Computed values

Within B2GP-PLYP-D3(BJ)//ωB97X-D3(BJ), the gas-phase dissociation AlH(SH) → AlH + SH (remark: not checked against measurements) is found to have a BDE at 0 K of 2.64 eV.

Si on C's site next to interstitial O in 4H-SiC [P63mc] (4H polytype, charge 0, C1 symmetry, local vibrational mode: the 3rd highest of 3 found about its light atoms, an asymmetric Si-Si-Si stretch, in a phonon gap) was studied in RPBE at r2SCAN's lattice (remark: its lab check passed, but had no case like this; the structure changed as it relaxed), where its ν_harm equals 648 cm⁻¹.

Pca2₁ ZrO2 with 3.12% Sr on cation sites, compensated by vacancies on 1.56% of O sites ((111) film, in-plane biaxial strain -3%, a single quasi-random Zr31SrO63 configuration) was studied in r2SCAN+rVV10 (remark: not checked against measurements), where its lattice constant a equals 5.215 Å, its b-axis lattice parameter equals 5.014 Å and its c-axis lattice parameter equals 5.054 Å.

Within HISS, B on Hf's site in monoclinic HfO2 [P21/c] (net spin 1 μB at charge 0 and 0 μB at charge -1) (remark: it has rearranged away from the named sites; the host also self-traps holes; such barriers missed their lab check, and real ones can be far lower) is found to have a hole capture barrier E_b (classical, CCD, initial charge state q = -1) of 0.00 eV and a non-radiative hole-capture barrier by Marcus theory, starting from charge state -1 of 0.00 eV.